At the PBEsol+DMFT level, Co3Pt2Al3 in R-3m (on the lattice of Co3Pt2Ni3) shows a largest lasting magnetic moment of any d shell in the paramagnetic regime of 1.153 Bohr magnetons, a largest instantaneous d-shell magnetic moment of 1.637 Bohr magnetons and a mass enhancement factor of 3.169.
At the optB88-vdW level, 2H-LiTaSe2 shows an elastic stiffness c13 of 37.58 GPa, an elastic stiffness c33 of 113.9 GPa, an elastic stiffness c44 of 45.05 GPa, a Poisson's ratio νH in the Hill approximation of 0.220, a speed of sound (longitudinal, polycrystalline) of 4.230 km/s and a polycrystalline shear wave velocity of 2.534 km/s.
According to DFT-PBEsol, Zn6SSe2Te3 in Pm ((001) biaxial strain, ε∥ = +3%, ε⊥ = 0) has an average nearest-neighbor distance ⟨dNN⟩ of 2.493 Å, a shortest Te–neighbor distance in the first coordination shell of 2.617 Å and a first-shell Te bond distance (max.) of 2.714 Å.
According to DFT (r2SCAN), NbAg3 in P4/nmm (-1.5% strain applied along the [001] axis) has an optical reflectivity at a wavelength of 589 nm of 67.39 %, a RI at 589 nm of 2.102, an extinction coefficient κ (λ = 589 nm) of 4.019, a RI at 193 nm of 1.040 and an extinction coefficient κ (λ = 193 nm) of 1.788.
According to WC, SnReS4 in Pmma (remark: doubtful: the cells may differ in a second way, such as a distortion that only some of them made, so their differences needn't come from the stated change) has a density of states N(E) averaged over approximately EF ± 0.4 eV of 0.376 states/eV per atom.
At the MACE-MPA-0 (machine-learned potential) level, K4Ta3NbO12 in Im-3m ((111) biaxial strain, ε∥ = +2%, ε⊥ = 0) shows an E_strain of 12.68 meV atom⁻¹ and a mean in-plane stress σ∥ (positive = tensile) of 7.430 GPa.
According to DFT-PBEsol, Ag3NO3Se in R3c has an elastic stiffness c13 of 40.20 GPa, an elastic stiffness c33 of 58.43 GPa, an elastic stiffness c44 of 8.10 GPa, a Poisson's ratio νH in the Hill approximation of 0.416, a speed of sound (longitudinal, polycrystalline) of 3.130 km/s and a polycrystalline shear wave velocity of 1.189 km/s.
According to r2SCAN+rVV10, a two-dimensional (2D) nanosheet of OsReO6 (biaxial strain ε∥ = +3.2%) has a magnetization M of 0.15 μB per atom.
At the hybrid DFT (HSE06) level, Y4SnPTe2 in P2/m shows a density of states N(E) averaged over approximately EF ± 0.2 eV of 0.272 states/eV per atom.
At the DFT (r2SCAN) level, RhCu3Al6 in P3m1 shows an atomic volume of 14.8 Å³ per atom.
According to DFT (LDA), AuSi4Sb2 in C2/m (+2% (001) biaxial strain) has a density of states N(E) averaged over approximately EF ± 0.2 eV of 0.413 states/eV per atom, an E_strain of 8.153 meV atom⁻¹ and a mean in-plane stress σ∥ (positive = tensile) of 2.926 GPa.
According to DFT-PBEsol, NaUS4 in R-3m has an elastic stiffness c33 of 28.38 GPa, an elastic stiffness c44 of 12.87 GPa, a Poisson's ratio νH in the Hill approximation of 0.310, a speed of sound (longitudinal, polycrystalline) of 3.621 km/s, a polycrystalline shear wave velocity of 1.901 km/s and a Debye temperature from elastic constants of 226.0 K.